Computed values

Calculations on the (10-10) surface of W2Co3Ni3 [R32] (3.9 Å film) with r²SCAN yield a work function of 4.75 eV.

Calculations on the (11-20) surface of BaAuGe [P-6m2] (11.1 Å film) with r²SCAN+SOC yield a work function of 3.22 eV.

Calculations on a (110)-oriented surface of Nb5Ir4Pd [P4/mmm] (thickness t = 8.0 Å) with GGA-PBEsol yield a work function of 4.41 eV.

With HSEsol, we obtain for the (110) surface of ZnGa4Al5 [P2/m] (6.1 Å film) a work function of 4.44 eV.

Calculations on the (100) surface of marcasite FeS2 [Pnnm] (8.8 Å film) with optB88-vdW yield a work function of 4.73 eV.

Calculations on a (101)-oriented surface of Hf5RhSb2 [I4/mcm] (thickness t = 7.3 Å) with GGA-PBEsol yield a work function of 3.80 eV.

Calculations on the (101) surface of MgZr2As2 [P4/mbm] (12.8 Å film) with SG4 yield a work function of 3.65 eV.

Calculations on a (10-10) slab of YCuPb (approximately 8 Å thick) with HSE yield a work function of 4.43 eV.

Calculations on a (100)-oriented surface of FeCoGa [I4mm] (thickness t = 5.7 Å) with HSE (remark: doubtful) yield a work function of 4.14 eV.

With vdW-DF-cx, we obtain for a (001)-oriented surface of Ru4Ni [Immm] (thickness t = 6.5 Å) a work function of 4.08 eV.

With rVV10, we obtain for a two-dimensional crystal of NiPSe3 [C2/m] (2-layer) (remark: not the ground state) a work function of 5.07 eV.

Calculations on a (0001)-oriented surface of Ta3W [R-3m] (thickness t = 4.7 Å) with HSE yield a work function of 3.60 eV.